Simulation summary

With r²SCAN, we obtain for Hf4 In5 Ir2 [P2/m] a magnetic moment of 0.00 μB per atom.